Relaxed structures from a DFT study of Ta substituting for Al at the (112)[1-10] symmetric tilt grain boundary in θ-CuAl2

They can include metastable forms and reference structures, such as a clean host or a free molecule. Learned potentials proposed many of the starting structures, and made any amorphous part.

A periodic cell (Al91Cu46Ta), relaxed in r2SCAN with the first 26 atoms held:
138
Lattice="8.4873 4.8752 0 0 9.7504 0 0 0 24.1337" pbc="T T T"
Cu 2.206 10.492 0.028
Al 5.259 6.214 0.235
Cu 5.397 8.657 0.212
Al 5.373 11.349 0.301
Al 1.018 3.475 0.866
Al 1.043 8.431 1.056
Cu 7.33 7.245 1.544
Cu 3.241 7.186 1.645
Cu 7.439 12.091 1.563
Cu 3.236 2.311 1.651
Al 3.938 4.649 1.85
Al 6.684 4.675 1.794
Al 3.839 9.618 1.832
Al 6.823 9.653 1.849
Cu 1.075 7.252 22.241
Cu 5.279 7.357 22.188
Al 4.603 9.841 22.171
Cu 5.276 12.266 22.185
Cu 1.073 2.346 22.286
Al 7.438 8.477 22.813
Al 7.352 13.242 23.09
Al 3.236 3.047 23.456
Al 3.141 7.976 23.458
Al 8.261 5.855 23.911
Al 8.46 10.733 23.936
Cu 2.489 5.522 24.067
Al 1.079 1.11 2.409
Al 1.127 5.885 2.397
Al 5.32 7.279 3.095
Al 5.34 12.117 3.08
Cu 7.447 6.024 3.747
Al 2.415 3.524 3.829
Cu 3.223 5.989 3.82
Al 2.432 8.393 3.824
Al 8.241 8.412 3.791
Cu 3.21 10.885 3.839
Cu 7.482 10.917 3.806
Al 8.247 13.317 3.776
Al 5.345 4.719 4.467
Al 5.334 9.602 4.47
Al 1.081 1.206 5.231
Al 1.109 6.074 5.232
Al 3.978 2.351 5.917
Cu 3.217 4.779 5.908
Cu 7.465 4.823 5.863
Al 3.989 7.224 5.9
Al 6.706 7.253 5.865
Cu 3.209 9.664 5.901
Cu 7.455 9.696 5.873
Al 6.687 12.143 5.878
Al 1.092 8.419 6.536
Al 1.083 3.553 6.555
Al 5.335 4.865 7.29
Al 5.332 9.748 7.308
Al 8.269 10.995 7.919
Cu 3.191 3.589 8.008
Al 2.439 6.039 7.995
Al 8.26 6.105 7.953
Cu 3.221 8.443 7.987
Cu 7.458 8.51 7.955
Al 2.434 10.912 7.995
Cu 7.464 13.357 7.964
Al 5.328 7.198 8.618
Al 5.32 12.106 8.631
Al 1.099 8.644 9.324
Al 1.067 3.696 9.383
Al 6.705 4.94 9.852
Al 6.801 9.905 9.898
Al 3.986 9.678 9.97
Cu 3.175 2.322 10.133
Al 3.812 4.77 10.101
Cu 3.159 7.235 10.133
Cu 7.383 7.325 10.113
Cu 7.395 12.288 10.235
Al 0.99 6.086 10.828
Al 1.079 1.408 11.119
Al 5.361 6.559 11.442
Al 5.199 11.62 11.404
Cu 5.771 9.023 11.838
Al 0.234 8.719 11.889
Al 8.308 8.698 11.904
Cu 6.323 4.143 12.151
Cu 3.073 5.954 12.28
Al 3.275 8.401 12.312
Al 3.023 3.308 12.371
Ta 7.431 11.133 12.89
Al 7.418 6.166 13.282
Cu 1.022 2.519 13.642
Al 1.402 5.001 13.729
Cu 1.28 7.47 13.656
Cu 5.264 7.455 13.741
Cu 5.136 12.405 13.731
Al 4.687 9.999 13.849
Al 4.602 5.052 13.922
Al 1.891 9.994 13.869
Al 7.349 8.815 14.458
Al 7.412 13.444 14.485
Al 3.117 2.527 15.16
Al 3.208 7.367 15.208
Al 0.26 1.329 15.842
Cu 1.025 3.748 15.836
Al 0.27 6.264 15.777
Cu 1.081 8.65 15.831
Al 6.088 11.157 15.823
Cu 5.255 3.778 15.92
Al 6.051 6.247 15.913
Cu 5.27 8.661 15.893
Al 3.134 5.04 16.547
Al 3.17 9.937 16.547
Al 7.394 8.562 17.266
Al 7.406 13.465 17.273
Al 1.788 2.507 17.919
Cu 1.012 4.955 17.908
Al 1.788 7.385 17.924
Cu 1.03 9.819 17.929
Cu 5.263 4.962 17.989
Al 4.501 7.412 17.963
Cu 5.287 9.86 17.965
Al 4.489 12.28 17.969
Al 7.393 6.225 18.582
Al 7.397 11.103 18.576
Al 3.136 4.866 19.371
Al 3.149 9.746 19.364
Cu 1.012 1.262 20.011
Al 0.205 3.641 19.976
Cu 1.011 6.133 20.001
Al 0.222 8.518 19.99
Al 6.042 3.697 20.055
Cu 5.268 6.171 20.052
Al 6.036 8.585 20.065
Cu 5.269 11.03 20.063
Al 3.133 2.519 20.691
Al 3.136 7.408 20.684
Al 7.389 5.937 21.379
Al 7.403 10.92 21.393
Al 1.729 4.754 21.902
Al 1.762 9.664 21.919
Al 4.535 4.934 22.074

A periodic cell (Al91Cu46Ta), relaxed in r2SCAN with the first 26 atoms held:
138
Lattice="8.4873 4.8752 0 0 9.7504 0 0 0 24.1337" pbc="T T T"
Cu 2.206 10.492 0.028
Al 5.259 6.214 0.235
Cu 5.397 8.657 0.212
Al 5.373 11.349 0.301
Al 1.018 3.475 0.866
Al 1.043 8.431 1.056
Cu 7.33 7.245 1.544
Cu 3.241 7.186 1.645
Cu 7.439 12.091 1.563
Cu 3.236 2.311 1.651
Al 3.938 4.649 1.85
Al 6.684 4.675 1.794
Al 3.839 9.618 1.832
Al 6.823 9.653 1.849
Cu 1.075 7.252 22.241
Cu 5.279 7.357 22.188
Al 4.603 9.841 22.171
Cu 5.276 12.266 22.185
Cu 1.073 2.346 22.286
Al 7.438 8.477 22.813
Al 7.352 13.242 23.09
Al 3.236 3.047 23.456
Al 3.141 7.976 23.458
Al 8.261 5.855 23.911
Al 8.46 10.733 23.936
Cu 2.489 5.522 24.067
Al 1.087 1.113 2.413
Al 1.127 5.883 2.399
Al 5.321 7.279 3.095
Al 5.348 12.114 3.083
Al 2.424 3.519 3.829
Cu 3.227 5.991 3.821
Cu 7.453 6.028 3.751
Al 2.444 8.392 3.832
Al 8.25 8.416 3.793
Cu 3.224 10.879 3.839
Cu 7.493 10.911 3.804
Al 8.254 13.311 3.772
Al 5.347 4.722 4.467
Al 5.358 9.596 4.476
Al 1.102 1.203 5.228
Al 1.114 6.072 5.24
Al 4.01 2.35 5.905
Cu 3.227 4.777 5.91
Cu 7.476 4.821 5.853
Al 3.998 7.217 5.908
Al 6.714 7.258 5.883
Cu 3.235 9.662 5.904
Cu 7.478 9.694 5.892
Al 6.717 12.132 5.88
Al 1.103 8.423 6.542
Al 1.111 3.54 6.552
Al 5.359 4.864 7.296
Al 5.352 9.741 7.311
Al 8.282 6.11 7.924
Cu 3.251 3.578 8.014
Al 2.467 6.018 8.01
Cu 3.216 8.441 7.98
Cu 7.49 8.479 7.981
Al 2.456 10.921 7.988
Al 8.289 10.99 7.971
Cu 7.483 13.385 7.957
Al 5.357 7.209 8.622
Al 5.361 12.083 8.635
Al 1.122 3.696 9.348
Al 1.11 8.651 9.359
Al 6.809 4.998 9.906
Al 6.764 9.83 9.876
Al 3.898 9.667 9.996
Cu 3.201 2.328 10.146
Al 3.981 4.751 10.082
Cu 3.224 7.219 10.111
Cu 7.427 7.377 10.225
Cu 7.405 12.228 10.172
Al 1.038 6.166 10.834
Al 1.124 1.305 10.976
Al 5.308 6.711 11.384
Al 5.255 11.429 11.443
Al 0.135 3.854 11.911
Cu 6.051 4.004 11.912
Al 0.066 8.763 11.882
Cu 6.181 9.061 12.131
Cu 3.109 5.991 12.281
Al 3.062 8.433 12.262
Al 3.219 3.332 12.377
Ta 7.498 6.257 12.944
Al 7.459 11.115 13.094
Cu 1.12 7.376 13.614
Cu 1.199 2.641 13.707
Cu 5.114 7.517 13.709
Cu 5.261 12.299 13.747
Al 4.823 5.057 13.792
Al 1.608 9.963 13.782
Al 4.444 9.988 13.895
Al 1.768 5.024 13.97
Al 7.387 13.642 14.406
Al 7.369 8.646 14.481
Al 3.184 2.531 15.189
Al 3.12 7.365 15.167
Al 0.233 1.381 15.785
Al 6.059 6.287 15.803
Cu 1.017 8.607 15.813
Cu 1.03 3.767 15.906
Cu 5.264 3.782 15.878
Al 0.223 6.222 15.855
Cu 5.217 8.668 15.888
Al 6.037 11.106 15.874
Al 3.106 9.916 16.529
Al 3.156 5.061 16.564
Al 7.386 13.425 17.248
Al 7.364 8.605 17.281
Al 1.789 2.502 17.938
Cu 5.281 4.977 17.945
Al 1.77 7.384 17.924
Cu 0.993 9.827 17.891
Al 4.496 12.287 17.947
Cu 1.018 4.95 17.962
Al 4.482 7.405 17.956
Cu 5.242 9.848 17.981
Al 7.386 6.231 18.562
Al 7.378 11.097 18.59
Al 3.149 4.872 19.376
Al 3.118 9.742 19.35
Cu 1.003 1.254 20.003
Al 0.199 3.633 19.992
Al 6.041 3.697 20.042
Cu 1.004 6.142 20.018
Cu 5.267 6.167 20.038
Al 0.212 8.524 19.987
Al 6.022 8.584 20.059
Cu 5.255 11.033 20.064
Al 3.128 2.52 20.687
Al 3.134 7.407 20.681
Al 7.387 5.929 21.37
Al 7.392 10.927 21.402
Al 1.727 4.755 21.91
Al 1.764 9.662 21.911
Al 4.54 4.93 22.065

A periodic cell (Al91Cu46Ta), relaxed in r2SCAN with the first 26 atoms held:
138
Lattice="8.4873 4.8752 0 0 9.7504 0 0 0 24.1337" pbc="T T T"
Cu 2.206 10.492 0.028
Al 5.259 6.214 0.235
Cu 5.397 8.657 0.212
Al 5.373 11.349 0.301
Al 1.018 3.475 0.866
Al 1.043 8.431 1.056
Cu 7.33 7.245 1.544
Cu 3.241 7.186 1.645
Cu 7.439 12.091 1.563
Cu 3.236 2.311 1.651
Al 3.938 4.649 1.85
Al 6.684 4.675 1.794
Al 3.839 9.618 1.832
Al 6.823 9.653 1.849
Cu 1.075 7.252 22.241
Cu 5.279 7.357 22.188
Al 4.603 9.841 22.171
Cu 5.276 12.266 22.185
Cu 1.073 2.346 22.286
Al 7.438 8.477 22.813
Al 7.352 13.242 23.09
Al 3.236 3.047 23.456
Al 3.141 7.976 23.458
Al 8.261 5.855 23.911
Al 8.46 10.733 23.936
Cu 2.489 5.522 24.067
Al 1.1 1.102 2.406
Al 1.146 5.877 2.406
Al 5.333 7.282 3.083
Al 5.363 12.129 3.07
Cu 7.472 6.037 3.737
Al 2.444 3.529 3.838
Cu 3.243 5.996 3.82
Al 2.455 8.399 3.834
Al 8.272 8.423 3.775
Cu 3.256 10.896 3.822
Cu 7.527 10.931 3.802
Al 8.278 13.329 3.765
Al 5.406 9.611 4.439
Al 5.377 4.736 4.458
Al 1.136 1.189 5.196
Al 1.154 6.16 5.278
Cu 7.509 4.824 5.831
Al 4.052 2.374 5.883
Cu 3.264 4.806 5.916
Al 4.065 7.23 5.879
Al 6.769 7.269 5.86
Cu 3.306 9.662 5.855
Cu 7.531 9.721 5.868
Al 6.755 12.166 5.891
Al 1.16 3.547 6.53
Al 1.168 8.505 6.696
Al 5.402 4.881 7.298
Al 5.425 9.766 7.274
Al 8.375 6.125 7.877
Cu 3.354 8.462 7.948
Cu 7.572 8.522 7.937
Al 2.553 10.924 7.884
Al 8.345 11.086 7.949
Cu 3.257 3.611 8.018
Al 2.51 6.095 7.988
Cu 7.519 13.431 7.978
Al 5.456 7.231 8.583
Al 5.372 12.129 8.61
Al 1.132 3.896 9.367
Ta 1.257 9.137 9.592
Al 6.798 9.948 9.828
Al 6.932 5.072 9.92
Al 4.058 9.687 9.964
Cu 3.104 2.292 10.105
Al 4.008 4.76 10.098
Cu 3.307 7.226 10.062
Cu 7.449 7.508 10.159
Cu 7.377 12.345 10.211
Al 1.061 6.371 10.76
Al 1.017 1.557 11.259
Al 5.378 6.78 11.351
Al 5.211 11.647 11.372
Al 8.475 8.922 11.867
Cu 5.972 4.271 12.022
Al 0.009 8.822 11.967
Cu 5.912 9.205 11.96
Al 2.818 8.487 12.13
Cu 3.126 6.009 12.264
Al 3.074 3.32 12.361
Al 7.35 11.189 12.995
Al 7.308 6.223 13.26
Cu 0.947 2.588 13.627
Cu 1.004 7.42 13.688
Cu 5.13 7.487 13.671
Cu 5.151 12.358 13.729
Al 4.406 9.986 13.826
Al 1.618 5.036 13.908
Al 4.519 5.05 13.989
Al 1.697 9.991 13.963
Al 7.263 8.783 14.444
Al 7.293 13.53 14.51
Al 3.063 2.537 15.146
Al 3.069 7.359 15.143
Cu 5.155 8.655 15.847
Al 0.152 1.341 15.906
Cu 0.933 3.728 15.858
Cu 5.196 3.748 15.931
Al 0.148 6.209 15.867
Al 5.97 6.262 15.909
Cu 0.943 8.605 15.865
Al 5.957 11.103 15.853
Al 3.068 5.043 16.549
Al 3.061 9.928 16.532
Al 7.3 8.554 17.27
Al 7.322 13.412 17.323
Al 1.732 2.487 17.939
Cu 0.956 4.923 17.937
Al 1.72 7.358 17.941
Cu 0.959 9.798 17.944
Cu 5.205 4.96 17.98
Al 4.424 7.397 17.968
Cu 5.196 9.832 17.96
Al 4.431 12.264 17.984
Al 7.341 6.212 18.601
Al 7.338 11.064 18.602
Al 3.096 4.862 19.376
Al 3.092 9.739 19.364
Cu 0.974 1.248 20.026
Al 0.169 3.622 20.003
Cu 0.972 6.12 20.018
Al 0.189 8.505 20.022
Al 5.995 8.57 20.049
Al 6.01 3.687 20.05
Cu 5.229 6.158 20.056
Cu 5.231 11.014 20.065
Al 3.113 2.509 20.692
Al 3.111 7.396 20.684
Al 7.361 5.934 21.388
Al 7.375 10.93 21.405
Al 1.715 4.75 21.91
Al 1.758 9.659 21.921
Al 4.531 4.931 22.083

A periodic cell (Al91Cu46Ta), relaxed in r2SCAN with the first 26 atoms held:
138
Lattice="8.4873 4.8752 0 0 9.7504 0 0 0 24.1337" pbc="T T T"
Cu 2.206 10.492 0.028
Al 5.259 6.214 0.235
Cu 5.397 8.657 0.212
Al 5.373 11.349 0.301
Al 1.018 3.475 0.866
Al 1.043 8.431 1.056
Cu 7.33 7.245 1.544
Cu 3.241 7.186 1.645
Cu 7.439 12.091 1.563
Cu 3.236 2.311 1.651
Al 3.938 4.649 1.85
Al 6.684 4.675 1.794
Al 3.839 9.618 1.832
Al 6.823 9.653 1.849
Cu 1.075 7.252 22.241
Cu 5.279 7.357 22.188
Al 4.603 9.841 22.171
Cu 5.276 12.266 22.185
Cu 1.073 2.346 22.286
Al 7.438 8.477 22.813
Al 7.352 13.242 23.09
Al 3.236 3.047 23.456
Al 3.141 7.976 23.458
Al 8.261 5.855 23.911
Al 8.46 10.733 23.936
Cu 2.489 5.522 24.067
Al 1.088 1.111 2.404
Al 1.132 5.882 2.391
Al 5.323 7.296 3.082
Al 5.346 12.125 3.074
Cu 7.456 6.04 3.738
Al 2.422 3.535 3.826
Cu 3.233 6.005 3.813
Al 2.442 8.407 3.828
Al 8.255 8.426 3.778
Cu 3.224 10.897 3.834
Cu 7.491 10.93 3.793
Al 8.26 13.325 3.763
Al 5.353 4.732 4.452
Al 5.351 9.615 4.46
Al 1.099 1.221 5.215
Al 1.116 6.096 5.215
Cu 7.478 4.844 5.835
Al 4.004 2.377 5.9
Cu 3.227 4.81 5.9
Al 3.996 7.251 5.898
Al 6.713 7.276 5.851
Cu 3.234 9.693 5.901
Cu 7.473 9.712 5.854
Al 6.71 12.158 5.861
Al 1.104 3.569 6.523
Al 1.107 8.439 6.519
Al 5.357 4.898 7.261
Al 5.357 9.784 7.296
Al 8.269 6.124 7.927
Cu 7.487 8.515 7.927
Al 8.285 11.015 7.905
Cu 7.486 13.387 7.928
Cu 3.218 3.626 7.988
Al 2.447 6.074 7.984
Cu 3.227 8.492 7.985
Al 2.445 10.958 7.979
Al 5.346 7.232 8.587
Al 5.358 12.136 8.613
Al 1.081 3.708 9.348
Al 1.098 8.692 9.32
Al 6.679 4.954 9.806
Al 6.769 9.889 9.817
Al 3.957 9.72 10.002
Cu 3.226 2.38 10.095
Al 3.844 4.807 10.089
Cu 3.188 7.268 10.1
Cu 7.409 7.347 10.123
Cu 7.42 12.292 10.224
Al 1.046 6.166 10.805
Al 1.174 1.399 11.017
Al 5.321 6.635 11.349
Al 5.256 11.622 11.373
Al 0.2 8.828 11.843
Al 8.423 8.736 11.877
Cu 5.916 9.073 11.909
Cu 6.253 4.211 12.08
Al 3.124 3.318 12.347
Cu 3.081 6.033 12.337
Al 3.168 8.463 12.257
Al 7.442 11.152 12.97
Al 7.42 6.29 13.104
Cu 1.118 2.514 13.59
Cu 1.13 7.445 13.592
Cu 5.127 7.431 13.669
Cu 5.257 12.36 13.693
Al 1.515 4.983 13.824
Al 4.61 5.01 13.923
Al 1.84 9.963 13.885
Al 4.629 9.979 13.861
Al 7.393 13.594 14.426
Ta 7.354 8.822 14.455
Al 3.197 2.499 15.118
Al 3.092 7.318 15.147
Al 0.218 1.412 15.784
Al 6.036 6.321 15.85
Cu 0.976 8.594 15.798
Cu 1.117 3.716 15.877
Cu 5.322 3.729 15.889
Al 0.227 6.145 15.869
Cu 5.137 8.628 15.906
Al 6.062 11.033 15.889
Al 3.161 5.004 16.542
Al 3.107 9.898 16.541
Al 7.375 8.582 17.244
Al 7.393 13.374 17.292
Al 1.813 2.467 17.939
Cu 5.28 4.956 17.941
Al 1.736 7.353 17.928
Cu 0.984 9.813 17.881
Cu 1.044 4.905 17.968
Al 4.446 7.376 17.97
Cu 5.23 9.815 18.004
Al 4.515 12.251 17.966
Al 7.383 6.248 18.567
Al 7.384 11.032 18.627
Al 3.157 4.865 19.384
Al 3.109 9.741 19.368
Cu 1 1.233 20.01
Al 0.199 3.613 19.981
Al 6.035 3.683 20.046
Cu 1.013 6.124 20.027
Cu 5.264 6.147 20.048
Al 0.216 8.504 19.989
Al 6.029 8.563 20.058
Cu 5.25 11.018 20.079
Al 3.124 2.504 20.692
Al 3.135 7.393 20.689
Al 7.386 5.941 21.365
Al 7.394 10.923 21.402
Al 1.721 4.746 21.914
Al 1.756 9.658 21.919
Al 4.538 4.929 22.073

A periodic cell (Al91Cu46Ta), relaxed in r2SCAN with the first 26 atoms held:
138
Lattice="8.4873 4.8752 0 0 9.7504 0 0 0 24.1337" pbc="T T T"
Cu 2.206 10.492 0.028
Al 5.259 6.214 0.235
Cu 5.397 8.657 0.212
Al 5.373 11.349 0.301
Al 1.018 3.475 0.866
Al 1.043 8.431 1.056
Cu 7.33 7.245 1.544
Cu 3.241 7.186 1.645
Cu 7.439 12.091 1.563
Cu 3.236 2.311 1.651
Al 3.938 4.649 1.85
Al 6.684 4.675 1.794
Al 3.839 9.618 1.832
Al 6.823 9.653 1.849
Cu 1.075 7.252 22.241
Cu 5.279 7.357 22.188
Al 4.603 9.841 22.171
Cu 5.276 12.266 22.185
Cu 1.073 2.346 22.286
Al 7.438 8.477 22.813
Al 7.352 13.242 23.09
Al 3.236 3.047 23.456
Al 3.141 7.976 23.458
Al 8.261 5.855 23.911
Al 8.46 10.733 23.936
Cu 2.489 5.522 24.067
Al 1.085 1.11 2.405
Al 1.13 5.882 2.39
Al 5.32 7.288 3.086
Al 5.343 12.126 3.071
Cu 7.45 6.04 3.738
Al 2.421 3.534 3.827
Cu 3.226 6.002 3.815
Al 2.435 8.404 3.823
Al 8.254 8.424 3.78
Cu 3.22 10.895 3.832
Cu 7.489 10.927 3.794
Al 8.254 13.326 3.763
Al 5.344 4.735 4.454
Al 5.346 9.61 4.46
Al 1.09 1.225 5.211
Al 1.112 6.089 5.221
Cu 7.467 4.84 5.831
Al 3.99 2.376 5.903
Cu 3.224 4.806 5.908
Al 3.993 7.243 5.897
Al 6.707 7.276 5.852
Cu 3.219 9.688 5.893
Cu 7.467 9.715 5.856
Al 6.697 12.157 5.854
Al 1.097 3.567 6.535
Al 1.093 8.44 6.514
Al 5.35 4.908 7.276
Al 5.339 9.77 7.283
Al 8.267 6.131 7.9
Cu 7.476 8.512 7.932
Al 8.265 11.01 7.93
Cu 7.475 13.393 7.919
Cu 3.222 3.631 8.01
Al 2.437 6.065 7.994
Cu 3.2 8.476 7.967
Al 2.43 10.952 7.965
Al 5.342 7.249 8.601
Al 5.335 12.117 8.591
Al 1.075 8.677 9.333
Al 1.076 3.729 9.351
Al 6.711 4.997 9.799
Al 6.712 9.862 9.818
Al 3.915 9.707 9.97
Cu 3.165 2.363 10.096
Al 3.877 4.798 10.126
Cu 3.196 7.269 10.097
Cu 7.422 7.375 10.162
Cu 7.384 12.269 10.161
Al 1.044 6.178 10.799
Al 1.129 1.399 11.071
Al 5.326 6.744 11.349
Al 5.199 11.556 11.359
Cu 6.092 4.118 11.944
Al 0.07 8.77 11.876
Al 8.459 8.82 11.864
Cu 5.944 9.198 12.023
Al 3.084 3.305 12.349
Cu 3.12 6.028 12.319
Al 3.179 8.471 12.256
Al 7.411 11.216 12.976
Al 7.4 6.214 13.082
Cu 1.01 2.582 13.599
Cu 1.196 7.373 13.57
Cu 5.219 7.491 13.677
Cu 5.151 12.313 13.686
Al 1.633 9.948 13.795
Al 1.663 4.978 13.898
Al 4.721 5.017 13.866
Al 4.446 9.988 13.946
Al 7.339 8.762 14.414
Ta 7.415 13.623 14.476
Al 3.067 2.505 15.118
Al 3.205 7.327 15.136
Cu 0.937 3.708 15.841
Al 0.236 6.305 15.799
Al 6.062 11.189 15.834
Al 0.232 1.254 15.855
Cu 5.162 3.743 15.922
Al 6.057 6.162 15.886
Cu 1.161 8.598 15.853
Cu 5.303 8.63 15.862
Al 3.107 5.017 16.537
Al 3.161 9.905 16.547
Al 7.369 8.508 17.294
Al 7.39 13.452 17.265
Al 1.751 2.477 17.93
Cu 0.985 4.942 17.897
Al 1.819 7.348 17.939
Cu 5.278 9.841 17.944
Cu 5.231 4.937 18.001
Al 4.523 7.38 17.965
Cu 1.045 9.784 17.953
Al 4.453 12.251 17.973
Al 7.385 6.165 18.621
Al 7.385 11.115 18.583
Al 3.116 4.865 19.378
Al 3.156 9.742 19.38
Cu 1.018 1.25 20.028
Al 0.201 3.622 19.981
Al 6.043 3.679 20.045
Cu 1.003 6.112 20.011
Al 0.217 8.5 19.986
Cu 5.253 6.157 20.065
Al 6.024 8.569 20.058
Cu 5.264 11.011 20.067
Al 3.133 2.507 20.694
Al 3.128 7.391 20.687
Al 7.386 5.931 21.379
Al 7.397 10.927 21.39
Al 1.725 4.749 21.908
Al 1.752 9.655 21.926
Al 4.541 4.927 22.083

A periodic cell (Al91Cu46Ta), relaxed in r2SCAN with the first 26 atoms held:
138
Lattice="8.4873 4.8752 0 0 9.7504 0 0 0 24.1337" pbc="T T T"
Cu 2.206 10.492 0.028
Al 5.259 6.214 0.235
Cu 5.397 8.657 0.212
Al 5.373 11.349 0.301
Al 1.018 3.475 0.866
Al 1.043 8.431 1.056
Cu 7.33 7.245 1.544
Cu 3.241 7.186 1.645
Cu 7.439 12.091 1.563
Cu 3.236 2.311 1.651
Al 3.938 4.649 1.85
Al 6.684 4.675 1.794
Al 3.839 9.618 1.832
Al 6.823 9.653 1.849
Cu 1.075 7.252 22.241
Cu 5.279 7.357 22.188
Al 4.603 9.841 22.171
Cu 5.276 12.266 22.185
Cu 1.073 2.346 22.286
Al 7.438 8.477 22.813
Al 7.352 13.242 23.09
Al 3.236 3.047 23.456
Al 3.141 7.976 23.458
Al 8.261 5.855 23.911
Al 8.46 10.733 23.936
Cu 2.489 5.522 24.067
Al 1.09 1.112 2.41
Al 1.131 5.884 2.398
Al 5.324 7.29 3.092
Al 5.346 12.125 3.079
Cu 7.455 6.037 3.742
Al 2.427 3.532 3.83
Cu 3.232 5.998 3.82
Al 2.443 8.403 3.832
Al 8.255 8.424 3.784
Cu 3.224 10.892 3.839
Cu 7.491 10.927 3.799
Al 8.257 13.325 3.77
Al 5.352 4.729 4.467
Al 5.354 9.611 4.469
Al 1.098 1.224 5.222
Al 1.121 6.087 5.229
Cu 7.478 4.842 5.845
Al 4.003 2.374 5.913
Cu 3.232 4.801 5.919
Al 3.99 7.243 5.904
Al 6.71 7.274 5.862
Cu 3.232 9.691 5.912
Cu 7.476 9.712 5.865
Al 6.708 12.158 5.871
Al 1.107 3.564 6.541
Al 1.11 8.435 6.524
Al 5.363 4.901 7.296
Al 5.353 9.773 7.306
Al 8.28 6.131 7.926
Cu 7.48 8.516 7.942
Al 8.285 11.011 7.931
Cu 7.492 13.397 7.943
Cu 3.236 3.615 8.024
Al 2.463 6.055 8.011
Cu 3.233 8.471 7.994
Al 2.458 10.942 8.002
Al 5.359 7.228 8.62
Al 5.363 12.124 8.611
Al 1.089 3.701 9.34
Al 1.109 8.677 9.315
Al 6.747 9.874 9.844
Al 6.748 4.974 9.86
Al 3.945 9.689 10.043
Cu 3.198 2.345 10.142
Cu 3.219 7.247 10.123
Cu 7.413 7.378 10.149
Al 3.89 4.746 10.161
Cu 7.434 12.279 10.192
Al 1.057 6.147 10.751
Al 1.093 1.388 10.993
Al 5.352 6.665 11.396
Al 5.276 11.633 11.353
Al 0.001 3.906 11.877
Al 0.248 8.764 11.851
Cu 5.947 9.158 12.028
Cu 6.303 4.152 12.107
Cu 3.092 5.932 12.284
Al 3.215 8.364 12.307
Al 3.105 3.175 12.441
Al 7.478 11.176 12.882
Al 7.419 6.189 13.137
Cu 0.978 2.531 13.609
Cu 1.183 7.333 13.62
Cu 5.206 7.416 13.725
Cu 5.308 12.296 13.698
Al 1.82 9.971 13.85
Al 4.49 9.983 13.928
Al 1.755 4.887 13.987
Al 4.582 4.927 13.952
Al 7.296 8.773 14.446
Al 7.443 13.502 14.466
Al 3.162 7.264 15.211
Ta 3.132 2.381 15.259
Al 0.294 1.283 15.814
Al 0.184 6.184 15.824
Cu 1.037 8.539 15.812
Cu 0.871 3.721 15.88
Cu 5.365 3.754 15.918
Al 6.088 6.208 15.888
Cu 5.249 8.577 15.896
Al 5.987 11.079 15.894
Al 3.136 4.906 16.558
Al 3.131 9.776 16.569
Al 7.336 8.534 17.311
Al 7.413 13.4 17.297
Al 1.787 2.486 17.889
Cu 0.978 4.932 17.947
Al 1.768 7.329 17.933
Cu 1.003 9.749 17.932
Al 4.469 12.271 17.927
Cu 5.284 4.953 17.992
Al 4.491 7.359 17.978
Cu 5.256 9.787 18.002
Al 7.399 6.181 18.605
Al 7.362 11.06 18.617
Al 3.133 4.88 19.37
Al 3.128 9.691 19.377
Cu 1.028 1.242 19.991
Al 0.213 3.611 19.986
Al 6.035 3.679 20.05
Cu 0.993 6.11 20.032
Al 0.21 8.489 20.012
Cu 5.271 6.147 20.075
Al 6.04 8.562 20.078
Cu 5.236 11.022 20.054
Al 3.126 2.514 20.678
Al 3.13 7.377 20.689
Al 7.405 5.927 21.376
Al 7.378 10.924 21.407
Al 1.722 4.745 21.916
Al 1.76 9.662 21.919
Al 4.544 4.923 22.083
